Task: estimate the SevenNet-l3i5 (machine-learned potential) result for La<sub>2</sub>Y<sub>3</sub>LuO<sub>9</sub> (P3m1, trigonal).
Answer: elastic constant C44 63.38 GPa, Poisson's ratio (Hill average) 0.407, longitudinal speed of sound in a polycrystal 4.997 km/s, transverse speed of sound in a polycrystal 1.974 km/s and elastic Debye temperature 272.5 K

Q: What does HSE06 give for chalcopyrite CuBSe<sub>2</sub> (pressurized to 12 GPa)?
A: The lattice constant a is 5.155 Å, the lattice constant c is 9.228 Å, the density is 6.291 g/cm³, the mean distance to the nearest neighbour is 2.091 Å, the shortest distance from B to its first shell of neighbours is 2.016 Å and the longest distance from B to its first shell of neighbours is 2.016 Å.

Task: estimate the SevenNet-l3i5 (machine-learned potential) result for 6H-ZnS (P63mc) (-1.5% uniaxial strain along [11-20]).
Answer: energy relative to the unstrained cell 1.176 meV/atom and uniaxial stress, positive in tension -1.237 GPa

Q: What does PET-MAD-S 1.6 (machine-learned potential) give for AgF2H (R-3m)?
A: The volume is 13.8 Å³ per atom.

Task: estimate the r²SCAN+rVV10 result for Sc<sub>4</sub>Co<sub>2</sub>Cu (R-3m, rhombohedral).
Answer: density of states within about 0.2 eV of the Fermi level 0.641 states/eV per atom

Task: estimate the r²SCAN+D3(BJ) result for TiSe2 (P63mc) (-2% biaxial strain in the (0001) plane).
Answer: density of states within about 0.2 eV of the Fermi level 0.274 states/eV per atom, energy relative to the unstrained cell 9.041 meV/atom and mean in-plane stress, positive in tension -2.933 GPa

Q: What does PBEsol give for Hf4MnPd3 (P4/mmm)?
A: The theoretical band gap is 0.00 eV.

Q: What does r2SCAN give for LaYSi<sub>2</sub>O<sub>7</sub> (C2/c, monoclinic) (C2 configuration, 33% heteroatomic pairs)?
A: The mean electron effective mass is 0.59 electron masses.